Simulation summary

formula & system & method & remark & result \\
\hline
Mo thermal ALD on Mo(110) with a CpMoH(CO)3–NH3–H2 dosing sequence & doses: 10 Pa for 2 s then 100 Pa for 10 s then 100 Pa for 10 s, with 5 s purges & a mean-field microkinetic model on optB88-vdW//rev-vdW-DF2 (worse than guessing on published processes) & this model missed its lab check; the model has no sink for the precursor's carbon, so any that stays limits growth; no growth of Mo, with solid MoC favoured; that may be false, as this functional puts deposition too far uphill & net Mo GPC at 200 °C 0.00 atoms/nm² \\
thermal ALD of Mo3Si on Si-terminated Mo3Si(110) from Mo((CH3)3CN)2(N(CH3)2)2, then SiH3Cl & doses: 10 Pa for 2 s then 100 Pa for 10 s, with 5 s purges & a mean-field microkinetic model on r²SCAN+rVV10//rev-vdW-DF2 (worse than guessing on published processes) & this model missed its lab check; growth from the precursor alone may be false; the model has no sink for the precursor's carbon, so any that stays limits growth; some by-products' volatility is assumed; saturation is unsure, as dense layers rebuild the surface; unlimited, CVD-like growth from an endless supply of gas, off the film's composition, with solid Si3N4 favoured; the precursor alone deposits more if its residues can form a compound & net Mo GPC at 400 °C 1.8 atoms/nm²; net Si GPC at 400 °C 3.5 atoms/nm² \\
thermally activated (plasma-free) ALD of MoSi2 on tetragonal MoSi2(112) with Si termination, exposures in the order Mo(C6H6)2, Si2Cl6, H2 & doses: 10 Pa for 2 s then 100 Pa for 10 s then 100 Pa for 10 s, with 5 s purges & a mean-field microkinetic model on optB88-vdW//rev-vdW-DF2 (worse than guessing on published processes) & this model missed its lab check; the model has no sink for the precursor's carbon, so any that stays limits growth; some by-products' volatility is assumed; no growth of MoSi2, with solid SiC favoured; that may be false, as this functional puts deposition too far uphill & net Mo GPC at 300 °C 0.00 atoms/nm²; net Si GPC at 300 °C 0.00 atoms/nm² \\